Simulation summary

Q: What does OFR2 give for BaIrNiSi2(100) surface in No. 119 (slab thickness = 8.0 Å)?
A: The work function is 3.14 eV.

Task: estimate the LDA result for CoIn8(10-10) surface in No. 189 (slab thickness = 6.7 Å).
Answer: work function 4.33 eV